At the LDA level, CuCo2CrO4 (C2/m) (-1% biaxial strain in the (001) plane) shows a density of states within about 0.2 eV of the Fermi energy of 0.279 states/eV per atom, a spin polarization near EF of 11.33 % and a maximum local spin moment of 3.351 μB.
According to PET-MAD-S 1.6+D3(BJ) (machine-learned potential), sinoite (Si2N2O) (+2% axial strain in the [100] direction) (remark: without LO-TO splitting) has a highest Γ-point phonon frequency of 1032 cm^-1.